CsK3ZnSb2 [P63/mmc] | r²SCAN+rVV10 | quadrupole coupling size (Zn) 44.7 MHz | highest NQR line (Zn) 13.4 MHz | field gradient Vzz (Sb) 10.7 ×10²¹ V/m² | field gradient's asymmetry (Sb) 0.00 | quadrupole coupling size (Sb) 140 MHz | highest NQR line (Sb) 42.1 MHz
HfNiAl4 [Cmcm] | r²SCAN | volume 15.6 Å³ per atom
C8H8Cl2O6 [P21/c] | r²SCAN+rVV10 shifted to the HSE06 gap | onset of direct absorption at 1 per μm 3.82 eV | calculated onset above band gap 0.00 eV | onset of direct absorption at 10 per μm 4.00 eV | direct absorption at 589 nm 0.00 per μm | efficiency of an ideal solar cell 0.5 μm thick by direct absorption 0.2 %
Rb2NbI4Br2 [C2/m] | HSE | sizes of the largest moments within atomic spheres (Nb) 0.69 μB
LaYMg2 [Fm-3m] | r²SCAN | interband ε2 (0.5 eV) 54 | interband ε2 (0.75 eV) 26 | interband ε2 (1 eV) 23 | interband ε2 (1.25 eV) 23 | interband ε2 (1.5 eV) 24 | interband ε2 (2 eV) 17
Cu5AgZn6 [Cmmm] | r²SCAN | reflectance (450 nm) 56 % | reflectance (550 nm) 57 % | reflectance (633 nm) 86 % | reflectance (650 nm) 91 %
CsTl2TeSe [P21/m] | r²SCAN+rVV10 | states at the Fermi level per eV per atom of its element (Tl 6s) 0.10 | states at the Fermi level per eV per atom of its element (Tl 6p) 0.042 | states at the Fermi level per eV per atom of its element (Te 5s) 0.014 | states at the Fermi level per eV per atom of its element (Te 5p) 0.32 | states at the Fermi level per eV per atom of its element (Se 4p) 0.12
Cu4CoGe2S7 [C2] | r²SCAN | elastic constant (C11) 134 GPa | elastic constant (C12) 67.1 GPa | elastic constant (C13) 49.1 GPa | elastic constant (C22) 115 GPa | elastic constant (C23) 69.5 GPa | elastic constant (C33) 129 GPa
CuScSb2S5 [Cmc21] | r²SCAN+rVV10 | gap slope with pressure -5.5 meV/GPa | calculated gap slope with log volume 0.15 eV | calculated least direct gap slope with log volume 0.15 eV | hydrostatic bulk modulus 26.9 GPa
Zr4Ru5Sn [P4/mmm], 119Sn Mössbauer spectrum | r²SCAN | isomer shift against CaSnO3 or SnO2 (Sn) 1.29 mm/s | quadrupole splitting (Sn) 0.76 mm/s | field gradient Vzz (Sn) -9.12 ×10²¹ V/m² | field gradient's asymmetry (Sn) 0.00
Ni12GeSi3 [P4/mmm] | r²SCAN | formation energy -0.39 eV per atom
CrFeCo2 [P4/mmm] | r²SCAN | colour CIELAB (L*) 85 | colour CIELAB (a*) -2 | colour CIELAB (b*) -2 | colour CIELAB (C*) 3
Sr4OCl6 [P63mc] | r²SCAN+rVV10 | mean Bader charge (Sr) 1.62 e | mean Bader charge (O) -1.48 e | mean Bader charge (Cl) -0.83 e
Ca6AsP2Br3 [C2/m] | r²SCAN+rVV10 | nearest neighbours (Ca–P) 2.82 Å | nearest neighbours (Ca–As) 2.87 Å | nearest neighbours (Ca–Br) 3.15 Å
RbPb2YF8 [Pmmm] | r²SCAN + SOC | valence spin splitting 0.00 meV | valence spin splitting coefficient α 0.00 eV Å | conduction spin splitting 0.00 meV | conduction spin splitting coefficient α 0.00 eV Å
Ba7In2SbN2 [Cmmm] | r²SCAN+rVV10 | mean Bader charge (Ba) 1.18 e | mean Bader charge (In) -1.30 e | mean Bader charge (Sb) -1.92 e | mean Bader charge (N) -1.86 e
K3AlS3 [C2/m] | r²SCAN+rVV10 | electron mass (at 11° from [10−1]) 0.38 m_e | electron mass (at 18° from [101]) 0.41 m_e | electron mass (along b) 0.42 m_e
LaMg12 [I4/mmm] | r²SCAN | states at the Fermi level per eV per atom of its element (La 5d) 1.14 | states at the Fermi level per eV per atom of its element (La 4f) 0.082
RuPt7 [Fm-3m] | r²SCAN | absorption of a small sphere in water (400 to 700 nm) 9.4 μm²/μm³ | absorption of a small sphere in water (700 to 1350 nm) 1.6 μm²/μm³
LaPt4CuGa2 [R-3m] | r²SCAN | plasma frequency 4.49 eV | rms Fermi velocity 6.37 ×10⁵ m/s | resistivity times mean free path 16.7 ×10⁻¹⁶ Ω m² | lowest plasma frequency 3.08 eV | highest plasma frequency 5.05 eV | resistivity times mean free path along best axis 13.4 ×10⁻¹⁶ Ω m²
Ba2Sr3Si7 [P-62m] | r²SCAN | wavelength (dip in reflectance) 650 nm | reflectance (dip in reflectance) 34 %
MnPdAs [Pnma] | r²SCAN | magnetic moment 1.34 μB per atom
CsCrVI6 [P312] | r²SCAN+U+rVV10 | magnetisation 0.18 T
NiCu12Au3 [P4/mmm] | r²SCAN | mean Bader charge (Ni) -0.06 e | mean Bader charge (Cu) 0.15 e | mean Bader charge (Au) -0.58 e